Calculated properties

| compound | symmetry | method | result |
|---|---|---|---|
| cubic V7Pt | No. 200 | GGA-PBEsol | phonon-limited electrical resistivity at 300 K in the lowest-resistivity direction 57.19 uOhm cm; maximum-to-minimum directional resistivity ratio 1.00; phonon contribution to the electrical resistivity at 77 K (Ziman formula) 6.10 uOhm cm; phonon-limited TCR at 300 K 0.38 % per K; Drude relaxation time at 300 K 6.3 fs; unscreened plasma energy ħω_p calculated with the PBEsol functional 3.69 eV |
| tetragonal TiPd3 | No. 139 | r²SCAN | phonon-limited electrical resistivity at 300 K in the lowest-resistivity direction 11.96 uOhm cm; maximum-to-minimum directional resistivity ratio 1.33; Ziman resistivity ρe-ph at T = 77 K (r²SCAN) 2.19 uOhm cm; r2SCAN relative temperature coefficient of the electron-phonon resistivity, d(ln ρ)/dT, at 300 K 0.362 % per K; Drude mean free time of electrons at 300 K from the r2SCAN functional 21.4 fs; r2SCAN plasma frequency 4.00 eV |